DFT results

Q: What does rev-vdW-DF2 give for cyclo[CCHCH(O)CHCHCH]* + O* → cyclo[CCCH(O)CHCHCH]* + OH* on Ir(211) (remark: this method missed its lab check)?
A: The activation barrier from the separately adsorbed reactants is 1.54 eV.

Q: What does transition-state theory on r2SCAN+rVV10 (no better than guessing on published processes) give for the initial uptake of isopropoxodimethylaluminium with no inhibitor on bare Cu(111) surface versus a methylated amorphous SiO2 surface used to model SiOCH, with 2.8 Si-CH3 and 1.4 OH per nm² (precursor pressure at the surface 10 Pa) (remark: this method missed its lab check on sticking probabilities; first steps on ideal surfaces, not a film's selectivity; one patch of a glass that a learned potential made; the slab may have a lower form; this approach missed its lab check on selectivity; uptake on Cu(111) may be too high; uptake on SiOCH may be too high)?
A: The log10 of the uptake rate on Cu(111) over that on SiOCH (150 °C) is 0.0, the log10 of the uptake rate on Cu(111) over that on SiOCH (250 °C) is 0.0 and the log10 of the uptake rate on Cu(111) over that on SiOCH (350 °C) is 0.0.

Q: What does rev-vdW-DF2 give for the reaction Ti(CH3CH(CH3)O)3(NH3)* → Ti(CH3CH(CH3)O)3* + NH3* on N/Ti-terminated TiN(100) (remark: this method missed its lab check; the saddle is mainly another motion than the bond's breaking)?
A: The activation barrier from the adsorbed reactant is 0.28 eV.

Task: estimate the scalar-relativistic CCSD(T) result for an isolated neutral Cs–Hf atom pair (vs. E_cm, classical scattering on the repulsive part of V(r), lowest state found) (remark: not checked against measurements; less sure, as one determinant describes the pair poorly).
Answer: momentum-transfer cross section (at 100 eV) 6.05 Å² and momentum-transfer cross section (at 300 eV) 3.80 Å²

Task: estimate the HSE06 ΔSCF on r2SCAN+rVV10 geometries result for an F atom (bonded to Al of the surface; one of 2 alike) of reacted NF3 (split into NO (with O from the slab, with no bond to the surface) and 3 × F (on Al)) on amorphous Al2O3 with 7.2 F per nm² (coverage 0.90 per nm²) (remark: not checked against measurements; one small patch, and a learned potential made the glass; the surface is metastable, as it has a lower form; other products may be lower; less sure, as electrons probably drifted into a level that the hole pulls down).
Answer: core-level F 1s binding-energy shift (relative to F bonded to N in gaseous NF3) -3.05 eV

Q: What does harmonic transition-state theory on optB88-vdW//rev-vdW-DF2 give for the reaction MoF5* + BH2* → MoF4* + BH2F* on Mo(110) precovered with 23.2 B per nm² (in-plane cell area 1.12 nm²) (remark: the same calculation in rev-vdW-DF2 missed its lab check on clean surfaces' barriers; an adsorbed state may be short-lived; a ligand has nearly left the adsorbed molecule; a bond is so stretched that an adsorbate may be little more than its pieces; the barrier may be too low, as DFT didn't follow the whole path; only an estimate, as no saddle converged; further bonds break past the saddle)?
A: The log10 of the backward rate constant in s⁻¹ (300 °C, per site at unit coverages) is -5.4.

Q: What does HSE06 give for V_O plus 2 N replacing 2 neighboring O, near the a-HfO2/a-In3GaZn2O8 heterointerface (z = 0.5 Å into amorphous In3GaZn2O8, with z = 0 at interface 1) (remark: one site in one model)?
A: The net spin moment (charge state -2) is 0.00 μB.

Q: What does r2SCAN+rVV10 give for a P atom (in C4H10O3P; bonded to 3 O and C) of reacted BuPO3H2 (split into C4H10O3P (on Hf) and H (on O)) on monoclinic HfO2(-111) hydroxylated to 2.3 bridged and 2.3 terminal OH groups/nm² (coverage 0.76 × 10¹⁴ cm⁻²) (remark: other products may be lower)?
A: The shortest bond length P-O is 1.52 Å, the longest bond length P-O is 1.57 Å, the bond length P-C is 1.79 Å and the height above the adsorbate-free surface's top heavy atom is 0.9 Å.

Q: What does r2SCAN+rVV10 give for Mo(CO)6 adsorbed on the clean, buckled-dimer Ge(100)-p(2×2) surface (adsorbed as the whole molecule, 0.78 per square nanometre) (remark: this method missed its lab check; at best metastable, as a reacted form is lower in r2SCAN+rVV10)?
A: The adsorption energy (negative if bound) is -0.50 eV.

Task: estimate the rev-vdW-DF2 result for the reaction AlCpI2* → AlCpI* + I* on Al-terminated θ-CuAl2(001) (remark: this method missed its lab check; an adsorbate has partly split).
Answer: activation barrier from the adsorbed reactant 0.18 eV

Task: estimate the LAK with a full core hole on r2SCAN geometries result for a hydroxyl's O at interstitial H (charge +1) in amorphous indium gallium zinc oxide with an atomic ratio of In:Ga:Zn = 4:1:1 (remark: such values missed their lab check; a learned potential made the glass; some sites aren't minima in HSE06; some sites include a lasting rearrangement of the glass).
Answer: onset of the O K-edge absorption (where the cross-section reaches 0.25 Mb, with 1 eV broadening, calibrated to ZnO's measured peak, mean over the 5 sites where it's bonded to 3 In) 533.37 eV, centroid of the O K-edge absorption (over 528 to 548 eV, with 1 eV broadening, calibrated to ZnO's measured peak, mean over 16 sites) 539.37 eV, centroid of the O K-edge absorption (over 528 to 548 eV, with 1 eV broadening, calibrated to ZnO's measured peak, lowest of 16 sites) 538.90 eV, centroid of the O K-edge absorption (over 528 to 548 eV, with 1 eV broadening, calibrated to ZnO's measured peak, highest of 16 sites) 539.95 eV, scatter (1σ) of the centroid of the O K-edge absorption (over 16 sites) 0.29 eV and centroid of the O K-edge absorption (over 528 to 548 eV, with 1 eV broadening, calibrated to ZnO's measured peak, mean over the 3 sites where it's bonded to 2 In) 539.27 eV

Q: What does transition-state theory on rev-vdW-DF2//r2SCAN+rVV10 give for the reaction [C2H2N3]* + MoO2Cl2 → Cl* + [C2H2N3]MoO2Cl at a full inhibitor layer of 1,2,4-triazole (bound by triazole + NH2* → C2H2N3* + NH3; 3.4 per nm²) on amorphous Si3N4 surface with 4.3 NH2 nm⁻² and 4.3 NH nm⁻² (1.16 nm² surface unit cell, gas-phase pressure of 10 Pa) (remark: not checked against measurements; an unconfirmed saddle; its edge-sharing tetrahedra may be unusually reactive; one patch of a glass that a learned potential made; the slab has a lower form; with estimated vibrations)?
A: The log10 of the rate constant of the reaction from the adsorbed state in s⁻¹ (400 °C) is -0.8.

Task: estimate the r2SCAN result for a-In-Ga-Zn-O with an In:Ga:Zn atomic ratio of 3:1:2 (remark: a learned potential made the glass).
Answer: share of O atoms with coordination number 3 36 %, share of O atoms with coordination number 4 64 % and share of O atoms with coordination number 5 0 %

Task: estimate the ωB97M-V//ωB97X-D3(BJ) result for loss of a neutral Rh atom on electron ionization of gaseous Rh(C2H4) to leave C2H4⁺ and 2 free electrons (remark: not checked against measurements; a ground state's spin is unsure; an atom's spin-orbit lowering may be too small).
Answer: thermochemical threshold energy at 0 K 12.06 eV

Task: estimate the RPBE result for interstitial H at the coincidence interface of Al-terminated θ-CuAl2(001) with Ti(0001) (one solute atom per 1.08 nm², with Ti strained 0.1% and -3.6% to fit a 3:15 surface-cell match at 15° rotation) (remark: not checked against measurements; an idealized interface, with no sites tried inside the Ti; the partner has distorted; the interface was relaxed in a higher electronic state).
Answer: segregation energy from an interstitial site in bulk CuAl2 (negative if bound) (most stable site) -1.03 eV

Q: What does HSE06 on r2SCAN geometries give for an In atom (bonded to 6 O; 3.61 Å from the defect) at an O vacancy (charge +2; the missing O was bonded to 2 Ga and 2 Zn; nearest metals Ga at 2.1 Å, Zn at 2.2 Å, Zn at 2.3 Å, Ga at 2.3 Å and In at 3.4 Å) in amorphous InGaZnO4 (cooled at 3 K/ps) (remark: such values missed their lab check, which had only other elements; a learned potential made the glass; the sign means little, as η is near 1)?
A: The quadrupole coupling C_Q of ¹¹⁵In is 228 MHz.

Q: What does HISS give for a vacancy of Ga in β-Ga2O3 (C2/m) (on the Ga site with 4 O neighbours at a mean 1.84 Å, net spin 3 μB at charge +2 and 2 μB at charge +1) (remark: the same atoms are lower as another defect; the spin is unsure; the host also self-traps holes; such values missed their lab check)?
A: The vertical photoionization energy (hole release from charge +2) is 2.60 eV.

Task: estimate the r2SCAN on r2SCAN+rVV10 geometries result for an O atom (bonded to H and C, and to Ru of the surface) of intact adsorbed iPrOH on bare RuAl(110) (coverage 1.00 per nm²).
Answer: Bader charge of O (ground state) -1.19 e, Bader charge of O (with the core hole, counting its charge) -0.84 e and adsorbate's gain of Bader electrons with the core hole (which overstates the charge transfer) 0.41

Task: estimate the r2SCAN with semicore states result for a Zn atom (bonded to 5 O at 1.98 to 2.14 Å) in amorphous In-Zn oxide (In:Zn = 1:1) (defect-free, quenched sample 2) (remark: such values missed their lab check; a learned potential made the glass).
Answer: quadrupole coupling C_Q of ⁶⁷Zn 14.9 MHz

Q: What does PBE0-D3(BJ)//ωB97X-D3(BJ) give for the gas-phase dissociation CuH(vtms) → Cu(vtms) + H (vtms: vinyltrimethylsilane) (remark: not checked against measurements)?
A: The bond dissociation energy at 0 K is 3.41 eV.

Task: estimate the TASK result for hexagonal ScRu2 (No. 194) (remark: not checked against measurements).
Answer: Fermi surface area summed over both spins 30.0 Å⁻², mean Fermi velocity 3.73 ×10⁵ m/s and density of states at the Fermi level 0.945 states/(eV atom)

Q: What does harmonic transition-state theory on optB88-vdW//rev-vdW-DF2 give for the Ru(10-15) surface reaction C2(ad) → 2 C(ad) (remark: the same calculation in rev-vdW-DF2 missed its lab check on barriers)?
A: The log10 of the forward rate constant in s⁻¹ (200 °C) is -5.2, the log10 of the forward rate constant in s⁻¹ (300 °C) is -2.1, the log10 of the forward rate constant in s⁻¹ (400 °C) is 0.1 and the log10 of the backward rate constant in s⁻¹ (300 °C, per site at unit coverages) is -0.1.

Task: estimate the r2SCAN+rVV10 result for a substrate-free Hf0.5Zr0.5O2 film 5 cation layers thick, cut parallel to the (111) plane of the monoclinic P21/c crystal (alternating Hf and Zr planes, 2 O replaced by NH per 49 Å² cell on each surface) (remark: not checked against measurements).
Answer: mean cation Bader charge in cation layer 1 (counted from the surface, mean of both faces) 2.58 e, mean cation Bader charge in cation layer 2 (counted from the surface, mean of both faces) 2.66 e and mean cation Bader charge in cation layer 3 (counted from the surface, mean of both faces) 2.66 e

Task: estimate the LC-ωPBE-D3(BJ)/SMD//B3LYP-D4 result for the aqueous cleavage of the Si-O bond of Si(OSi(OH)3)F2-OSi(OH)3 (a cluster model of SiO2) by water (microsolvated by 3 additional waters, in pure water, associative channel) (remark: this method missed its lab check).
Answer: Gibbs energy barrier at 25 °C (largest rise from the reactants or any minimum reached first) 38.0 kJ/mol and log10 of the Eyring rate per bond in s⁻¹ (25 °C, in pure water) 6.1